Computed values

unsupported (011) nanosheet comprising 8 cationic layers of m-ZrO2 (P21/c), pristine surfaces, ε_biaxial = +1.5% by r2SCAN+rVV10 (remark: not checked against measurements) → mean bond length of surface oxygen with 2 cation neighbours 1.98 Å, average Bader charge of 2-fold coordinated surface O -1.21 e, mean bond length of surface oxygen with 3 cation neighbours 2.14 Å, average Bader charge of 3-fold coordinated surface O -1.33 e
free-standing (001) slab of tetragonal (P42/nmc) HfO2 with 6 cation layers, clean surfaces, relaxed under symmetry constraints at biaxial strain ε = +3%, indices of the 3.6 × 3.6 × 5.2 Å bulk cell by r2SCAN+rVV10 (remark: not checked against measurements; keeps its phase only while its symmetry is held) → mean bond length of surface oxygen with 2 cation neighbours 2.04 Å, average Bader charge of 2-fold coordinated surface O -1.27 e, mean bond length of surface oxygen with 4 cation neighbours 2.27 Å, average Bader charge of 4-fold coordinated surface O -1.34 e
a free-standing (011) film of 8 cation layers cut from polar orthorhombic (Pca21) Hf0.5Zr0.5O2, polar axis c, Hf and Zr in alternate planes, at +3% biaxial strain, with 1 × (OH⁻ added on the positive face and H⁺ added on the negative face) per 40 Å² cell by r2SCAN+rVV10 (remark: not checked against measurements) → average M–O_2c bond length on the positive polar face 2.00 Å, mean Bader charge qB of μ_2-O at the surface on the positive side of the polarization -1.25 e, average M–O_3c bond length on the positive polar face 2.13 Å, mean Bader charge qB of μ_3-O at the surface on the positive side of the polarization -1.30 e, mean metal–OH distance for OH bonded to 1 metal atom at the positive polar face 1.93 Å, mean Bader charge on OH bonded to 1 cation at the positive polar face -0.63 e